Simulation summary

- Al2Ga6NP7 (Pm, No. 6): GGA-PBE reciprocal of the direction-averaged inverse hole effective mass 0.231 m_e
- NbScO4 (P-4m2, No. 115): GLLB-SC reciprocal of the direction-averaged inverse hole effective mass 1.290 m_e